Computed values

compound  space group  case  functional  result
Ge3Si  Pmc2_1, #26  (0 1 0) facet, H-capped slab of thickness 13.7 Å  HSE12  computed direct band gap 1.552 eV
NiSiTa  F-43m, #216  -  HSE06  computed bandgap energy 0.00 eV